| Formula | Symmetry | Method | Result |
|---|---|---|---|
| MoNbSr₂O₆ | Fm-3m, No. 225 | r2SCAN+U | average net Bader charge per Sr atom 1.65 e; average net Bader charge per Nb atom 2.81 e; average net Bader charge per Mo atom 2.03 e; average net Bader charge per O atom -1.36 e |
| YCo | R-3m | r2SCAN+rVV10 | average net Bader charge per Y atom 1.12 e; average net Bader charge per Co atom -1.12 e |
| BiSn₃Pt₄Ba₂ | P-4m2, No. 115 | r2SCAN | average net Bader charge per Ba atom 1.32 e; average net Bader charge per Pt atom -1.13 e; average net Bader charge per Sn atom 0.52 e; average net Bader charge per Bi atom 0.29 e |
| Co₃TiZr₃ | C2/m, No. 12 | r2SCAN | average net Bader charge per Zr atom 1.29 e; average net Bader charge per Ti atom 1.06 e; average net Bader charge per Co atom -1.64 e |
| Al₃Pd₇ | C2/m, No. 12 | r2SCAN | average net Bader charge per Pd atom -0.82 e; average net Bader charge per Al atom 1.91 e |
| Ga₂Pt₂YCa | P-3m1, No. 164 | r2SCAN | average net Bader charge per Ca atom 1.44 e; average net Bader charge per Y atom 1.79 e; average net Bader charge per Pt atom -1.67 e; average net Bader charge per Ga atom 0.06 e |
| PtNdGe₂ | Immm, No. 71 | r2SCAN | average net Bader charge per Nd atom 1.59 e; average net Bader charge per Pt atom -1.27 e; average net Bader charge per Ge atom -0.16 e |
| ZnPt₅V₄ | P4/mmm, No. 123 | r2SCAN | average net Bader charge per V atom 1.14 e; average net Bader charge per Pt atom -1.02 e; average net Bader charge per Zn atom 0.55 e |